First-principles data

Crystal & Space group & Method & Remark & Volume [Å³/atom] \\
\hline
BiSbSe$_{2}$Te & R3m, no. 160 & r²SCAN+D3(BJ) & - & 30 \\
MgAu$_{2}$GeS$_{3}$Se & Cm, no. 8 & PBEsol & - & 22 \\
Nb$_{2}$ScYO$_{8}$ & P2, no. 3 & r2SCAN & - & 12 \\
Mo$_{8}$Nb & I4/mmm, no. 139 & PBEsol & - & 16 \\
TaPd5Ag2 & Fmmm & MACE-MPA-0 (machine-learned potential) & - & 16 \\
BiAsS$_{3}$ & Pnma, no. 62 & r²SCAN+rVV10 & doubtful: it relaxed to a cell whose proportions differ from the given one's by over 8% & 23 \\
Tl$_{6}$Pd & P4/mmm, no. 123 & MACE-MPA-0 (machine-learned potential) & - & 29 \\
Ba2SrY3Ag3In3 & Imm2 & PET-OMAD-S (machine-learned potential) & - & 28 \\
PtTeSeS$_{3}$ & P$\bar{1}$, no. 2 & rVV10 & - & 23 \\
Sc6Zn2CS & C2/m & PBEsol & - & 18 \\
GaAuAg$_{2}$F$_{6}$ & C2/m, no. 12 & PBEsol & - & 14 \\
La2Mn2CGe2 & C2/m & PBEsol & - & 18 \\